Task: estimate the r2SCAN result for Be dissolved in hexagonal NbSi2 (P6_222) (Δμi ≤ 0 and vacancy E_f ≥ 0 as the only bounds on the rich limits, no limits from other compounds) (remark: this method missed its lab check).
Answer: equilibrium activation energy Q for diffusion via Si vacancies in the Nb-rich limit, measured from its lowest-energy site 2.58 eV and equilibrium activation energy for diffusion by the Si vacancy mechanism, relative to its most stable site (Si-rich limit) 3.38 eV